DFT results

ωB97M-V//ωB97X-D3(BJ) run on the gas-phase dissociation SiFCl2I → SiFCl2 + I (remark: not checked against measurements) finished: bond dissociation energy at 0 K = 3.18 eV
DFT (LDA) run on perovskite CaHfO3, (001) film at -3% biaxial strain, space group P21/m, pseudocubic axes a ≤ b, single domain at 0 K and fixed strain (remark: not checked against measurements) finished: permittivity between fields of ±1 MV/cm (normal to the film) = 32.6, polarization induced by 1 MV/cm (normal to the film) = 2.79 μC/cm², energy density stored at 1 MV/cm (normal to the film) = 1.40 J/cm³
hybrid DFT (HSE06) run on wurtzite Al₀.₇₅Sc₀.₂₅N co-doped with 2.08% C and 2.08% O on the anion sublattice, zero stress, one Al₃₆Sc₁₂CN₄₆O special quasirandom structure (SQS) (remark: not checked against measurements) finished: lattice constant a = 3.230 Å, lattice constant c = 4.968 Å
r2SCAN+rVV10 run on a free-standing (100) film of 6 cation layers cut from monoclinic (P21/c) HfO2, with 1 × (3 O replaced by 2 N) on each face per 27 Å² cell (remark: not checked against measurements) finished: mean bond length of N bound to 4 cations (inside the film) = 2.08 Å, mean Bader charge of N bound to 4 cations (inside the film) = -1.57 e
transition-state theory on optB88-vdW//r2SCAN+rVV10 run on bare Cu(111), HfCl4 adsorbed on a full inhibitor layer of butylphosphonic acid (bound by BuPO3H2 → PC4H10O3* + ½ H2; 5.4 per nm²), 1.48 nm² cell (remark: not checked against measurements; with estimated vibrations) finished: log10 of the rate constant of molecular desorption in s⁻¹ (150 °C) = 12.7
optB88-vdW//r2SCAN+rVV10 run on amorphous InGaZnO₄ film surface with an areal OH density of 6.9/nm², tetrakis(dimethylamido)hafnium adsorbed on a full inhibitor layer of butanethiol (bound by BuSH + OH* → C4H9S* + H2O; 5.2 per nm²), less one molecule per cell,, cell footprint 1.16 nm² (remark: not checked against measurements; one patch of a glass that a learned potential made; the slab has a lower form) finished: molecular adsorption energy (negative if bound) = -0.90 eV
DFT-PBEsol run on (Y, Sb) co-doped rutile TiO₂ with 1 Y and 1 Sb on Ti sites in 8 formula units, lowest-energy config. found, stress = 0, SG C2/m, ideal rutile axes a ≤ b (remark: the same calculation in r2SCAN+rVV10 missed its lab check; functionals disagree on whether it's polar; undoped rutile TiO2 comes out much too soft) finished: soft-mode frequency along a = 21 cm-1, soft-mode frequency along b = 21 cm-1, soft-mode frequency along c = 58 cm-1, soft-mode share of the ionic permittivity along a = 0.38, soft-mode share of the ionic permittivity along b = 0.38, soft-mode share of the ionic permittivity along c = 0.85
ωB97M-V//r2SCAN+rVV10 with a CCSD(T) cluster correction run on Cl-covered Si(110), reaction SiCl2(g) + Cl* → SiCl3* (insertion in a surface bond) at a surface Si atom, 1.25 nm² cell (remark: not checked against measurements; includes the strain of a crowded layer) finished: adsorption energy before reaction (negative if bound) = -0.36 eV, reaction energy (from the separated reactants to the product) = -0.92 eV
r2SCAN+rVV10//rev-vdW-DF2 run on reaction Hf(N(CH3)2)4* → Hf(CH3NCH2)(N(CH3)2)3* + H* on Hf/N-terminated HfN(100) (remark: the same calculation in rev-vdW-DF2 missed its lab check; the program warned about an electronic state; the barrier may be too low, as DFT didn't follow the whole path) finished: activation barrier from the adsorbed reactant = 0.29 eV, energy of the transition state relative to the gas-phase reactant = -3.52 eV
RPBE//rev-vdW-DF2 run on reaction Sc(Cp)* → Sc* + (Cp)* on Sc/Si-terminated ScSi(010) (axes c < a < b) (remark: this method puts whole depositions too far uphill; the program warned about an electronic state) finished: reaction energy (each species adsorbed separately) = 0.86 eV
r2SCAN+rVV10 run on clean Ta(110), reaction HfCl4 → HfCl2* + Cl* + Cl* (in which further bonds part too), cell footprint 1.23 nm² finished: Bader charge of the reacting Ta atom at the transition state = 0.02 e, Bader charge of the reacting Hf atom at the transition state = 1.29 e, Bader charge of the reacting Cl atom at the transition state = -0.74 e
ωB97M-V//ωB97X-D3(BJ) run on loss of O⁻ from gaseous SbOCl₃⁻ to give SbCl₃ (remark: not checked against measurements; unsure, as CCSD(T) disagrees) finished: dissociation energy at 0 K = 3.77 eV